{"formula": "rhombohedral Al2PCl", "sg": "R-3m, #166", "case": "on the lattice of In2PCl", "xc": "DFT (LDA)", "DOS within ~0.2 eV of E_F [states/eV per atom]": 0.328}
{"formula": "monoclinic Pb5Ge3O8", "sg": "Cm, #8", "case": "at 1 GPa", "xc": "rev-vdW-DF2", "m_e* [m0]": 0.44}
{"formula": "cubic K2InMnF6", "sg": "Fm-3m, #225", "xc": "DFT (r2SCAN)", "maximum atom-resolved spin moment [μB]": 4.520}
{"formula": "trigonal Cu2AlGaO4", "sg": "P-3m1, #164", "case": "-3% biaxial strain in the (0001) plane", "xc": "DFT-PBE", "m_e* [m0]": 0.53}
{"formula": "orthorhombic IrNiSi", "sg": "Amm2, #38", "xc": "MACE-MPA-0 (machine-learned potential)", "K_0 [GPa]": 211}
{"formula": "rhombohedral GeSi3", "sg": "R3m, #160", "xc": "DFT (r2SCAN)", "frequency of the lowest Γ-point optical mode (negative values denote imaginary frequencies) [cm⁻¹]": 101.2}
{"formula": "Hf3ZrO8", "sg": "P1", "case": "+1.5% biaxial strain in the (001) plane", "xc": "DFT (r2SCAN)", "remark": "doubtful", "E_strain [meV/atom]": 6.949}
{"formula": "PbBrI", "sg": "P3m1", "case": "+0.8% biaxial strain in the (0001) plane", "xc": "GW (G₀W₀@PBE)", "calculated minimum direct band gap [eV]": 3.379}
{"formula": "rhombohedral Fe7O8", "sg": "R-3m, #166", "case": "-1.5% uniaxial strain along [0001]", "xc": "DFT-PBEsol", "total magnetic moment per atom [μB per atom]": 0.28}
{"formula": "orthorhombic FeCoPtNi", "sg": "Pmmm, #47", "case": "+0.75% biaxial strain in the (001) plane", "xc": "EAM (force field)", "atomic volume [Å^3/atom]": 11.8}
{"formula": "antifluorite Li2S", "case": "-1% biaxial strain in the (001) plane", "xc": "WC", "E_strain [meV/atom]": 0.911, "average in-plane normal stress (+ tensile, − compressive) [GPa]": -0.960}
{"formula": "cubic AuCuPtSn", "sg": "F-43m, #216", "xc": "DFT-PBE", "unit cell dimension a [Å]": 6.471, "theoretical density [g/cm^3]": 14.08, "mean distance to the closest neighbouring atom [Å]": 2.802}